DFT results

GaN in the sodium chloride structure with Zn occupying 6.25% of the cation positions and 2.08% of the N positions left vacant to balance the charge, zero pressure, one Ga₄₅Zn₃N₄₇ SQS
functional: r2SCAN+rVV10
V/N_cation: 18.82 Å³

Pca2₁ ZrO₂ with 9.38% Ge on the cation sites, cell relaxed to zero stress, single Zr₂₉Ge₃O₆₄ SQS, all units switched together through Pbcm, oxygen penetrating the cation planes
functional: r2SCAN+rVV10
remark: the polar phase is strongly distorted
V‡ per cation site: 32.55 Å³
computed energy band gap (at the transition state): 3.86 eV